## chalcopyrite AgGaTe2, temperature: 300
r2SCAN results
r2SCAN-BTE phonon thermal conductivity at 300 K, maximised over all directions: 1.74 W m-1 K-1
r2SCAN-BTE orientationally averaged lattice thermal conductivity at 300 K in the isotopically pure limit: 1.74 W m-1 K-1
4-phonon to total scattering rate ratio for heat-carrying modes (phonon BTE, r2SCAN, 300 K): 23.7 %
mean free path above which phonons carry half of the heat at 300 K (Boltzmann transport, r²SCAN): 69.9 nm
κ_L along a at 300 K (BTE, r2SCAN): 1.74 W m-1 K-1
BTE-calculated b-direction phonon thermal conductivity κ_ph at 300 K in r2SCAN: 1.74 W m-1 K-1
measured: thermal conductivity 1 W/(m K) (chalcopyrite, 300 K)